{"compound": "LuMnC2", "space_group": "Pnma", "method": "PBE", "magnetic moment [μB/atom]": 0.00}
{"compound": "FePd", "space_group": "P4/mmm, #123", "system": "on the lattice of NiFe", "method": "PBEsol", "magnetic moment [μB/atom]": 0.57, "experimental value": "unstrained FePd (CuAu type, P4/mmm): saturation moment per atom = 1.5 μB (298 K, atomically ordered)"}